DFT results

crystal & space group & method & bulk modulus [GPa] \\
\hline
Ti$_6$ZnAl & Pm$\bar{3}$, cubic & HSE06 hybrid DFT & 116 \\